* GeH4 on aminated m-HfO2(001) with 3.8 nm⁻² of bridging NH2 and 3.8 nm⁻² of bridging OH, non-dissociative adsorption, θ = 0.95 nm⁻²: r2SCAN+rVV10 (remark: the surface is metastable, as it has a lower form) E_def(surface) 0.01 eV, ΔE_def of the adsorbate 0.00 eV, interaction energy between the deformed adsorbate and the deformed surface -0.34 eV, dispersion component of the adsorption energy from the nonlocal correlation functional -0.20 eV, change in zero-point energy upon adsorption 0.03 eV, largest harmonic wavenumber of the adsorbed species 2184 cm⁻¹